{"formula": "a-In–Ga–Zn–O with cation ratio In:Ga:Zn = 4:1:1", "case": "O atom (bonded to 4 In; 2.99 Å from the defect) at an O vacancy holding one H (charge -1; as H on metal; the missing O was bonded to 2 In and 1 Ga; nearest metals In at 1.7 Å, In at 1.8 Å, In at 2.1 Å, In at 3.0 Å and In at 3.6 Å)", "xc": "r2SCAN", "remark": "not checked against measurements; a learned potential made the glass; it may ionize in a larger cell; metals trap two of the electrons, and in HSE06 such forms are almost never as stable as charge +1; without the cell's charged background, about 0.2 eV higher per unit of positive charge; with the core hole its sign may differ", "initial-state O 1s binding-energy shift (relative to its element's mean in the defect-free film) [eV]": 0.12, "initial-state O 1s binding-energy shift (relative to the same atom without the defect) [eV]": -0.07}
{"formula": "the reaction Al(CH3)Br* → AlBr* + CH3* on Mo(110)", "xc": "RPBE//rev-vdW-DF2", "remark": "this method puts whole depositions too far uphill; a bond is so stretched that an adsorbate may be little more than its pieces", "reaction energy (each species adsorbed separately) [eV]": 0.08}
{"formula": "Ru(0001)-(2×2) with 0.25 ML of O in hcp sites", "case": "surface Ru atom (bonded to 9 Ru, and to F of the adsorbate; 1.2 Å below the adsorbate-free surface's top heavy atom; one of 2 alike) beside reacted F2 (split into 2 × F (on Ru)), surface coverage 0.99 nm⁻²", "xc": "r2SCAN+rVV10", "remark": "other products may be lower", "shortest bond length Ru-Ru [Å]": 2.57, "longest bond length Ru-Ru [Å]": 2.72, "bond length Ru-F (to the adsorbate) [Å]": 1.92}
{"formula": "C substituting for Si at the coincidence interface of Si-terminated NiSi2(111) with Ti-terminated TiN(111)", "case": "one solute atom per 0.88 nm², matched at 7:12 surface cells, rotated by 10.9°, TiN strained by -2.8% and -2.8%", "xc": "r2SCAN", "remark": "not checked against measurements; an idealized interface, with no sites tried inside the TiN; the conductor would break within itself first", "free-surface segregation energy from a substitutional site in bulk NiSi2 (negative if bound) (solute on the NiSi2 fracture surface) [eV]": -0.24}
{"formula": "CH3F* dissociation to CH3* + F* at the (110) surface of tungsten", "xc": "harmonic transition-state theory on r2SCAN+rVV10//rev-vdW-DF2", "remark": "the same calculation in rev-vdW-DF2 missed its lab check on barriers", "log10 of the forward rate constant in s⁻¹ (200 °C)": 5.5, "log10 of the forward rate constant in s⁻¹ (300 °C)": 6.9, "log10 of the forward rate constant in s⁻¹ (400 °C)": 7.9, "log10 of the backward rate constant in s⁻¹ (300 °C, per site at unit coverages)": -14.4, "log10 of the reaction probability per collision from the gas (300 °C)": -4.2}
{"formula": "gaseous Si(vinyl)F3", "case": "name: trifluoro(vinyl)silane", "xc": "ωB97X-D3(BJ)", "Hirshfeld charge on the Si atom [e]": 0.59, "Hirshfeld charge on the vinyl ligand [e]": -0.04, "Hirshfeld charge on each F atom [e]": -0.19}
{"formula": "surface reaction Al(CH2CHCH2)(CH3)_ads → Al(CH3)_ads + CH2CHCH2_ads at the Al/Ir-terminated (110) surface of IrAl", "xc": "harmonic transition-state theory on RPBE//rev-vdW-DF2", "log10 of the forward rate constant in s⁻¹ (200 °C)": 9.7, "log10 of the forward rate constant in s⁻¹ (300 °C)": 10.3, "log10 of the forward rate constant in s⁻¹ (400 °C)": 10.6, "log10 of the backward rate constant in s⁻¹ (300 °C, per site at unit coverages)": 3.9}
{"formula": "(111) intrinsic stacking fault in a random fcc Al0.667Zn0.333 alloy", "case": "local composition same as the bulk alloy (unsegregated)", "xc": "r2SCAN", "remark": "rough", "expansion normal to the fault [Å]": 0.06}
{"formula": "reaction dmbd* → CH3C(CH2)C(CH2)CH2* + H* on Al-terminated RuAl(100)", "case": "dmbd: 2,3-dimethylbutadiene", "xc": "r2SCAN+rVV10//rev-vdW-DF2", "remark": "the same calculation in rev-vdW-DF2 missed its lab check", "activation barrier from the adsorbed reactant [eV]": 1.42, "energy of the transition state relative to the gas-phase reactant [eV]": -0.51}
{"formula": "silicon (Si)", "sg": "Fd-3m", "case": "lead impurity on a silicon site at a pure-edge Lomer dislocation, Burgers vector 1/2⟨110⟩, line along ⟨110⟩, glide plane (001), core structure: 5/7 ring, one defect per 15.4 Å of line", "xc": "HSE06 on r2SCAN geometries", "remark": "not checked against measurements; the crystal between the cell's cores is strongly sheared", "most stable charge state (at the core, Fermi level at mid-gap) [e]": 0.00, "most stable charge state (in the bulk, Fermi level at mid-gap) [e]": 0.00}
{"formula": "amorphous SiO2 surface at a coverage of 4.1 OH per nm²", "case": "Cl atom (in AlCl2; bonded to Al; accepting 2 H bonds from O) of the adsorbed product of the step O-H* + AlCl3 → O-AlCl2* + HCl, surface coverage 0.69 nm⁻²", "xc": "r2SCAN ΔSCF on r2SCAN+rVV10 geometries", "remark": "not checked against measurements; one small patch, and a learned potential made the glass; the surface is metastable, as it has a lower form; the product may have lower forms", "core-level Cl 2p3/2 binding-energy shift (relative to Cl bonded to Al in gaseous AlCl3) [eV]": -0.97, "initial-state part of the Cl 2p3/2 shift (relative to Cl bonded to Al in gaseous AlCl3) [eV]": -0.26, "final-state (screening) part of the Cl 2p3/2 shift (relative to Cl bonded to Al in gaseous AlCl3) [eV]": -0.71}
{"formula": "a-In–Ga–Zn–O with cation ratio In:Ga:Zn = 2:1:1", "case": "Ga atom (bonded to 5 O at 1.88 to 2.12 Å), defect-free quenched configuration #1", "xc": "LAK on r2SCAN geometries", "remark": "such values missed their lab check; a learned potential made the glass", "quadrupole coupling C_Q of ⁷¹Ga [MHz]": -26.8}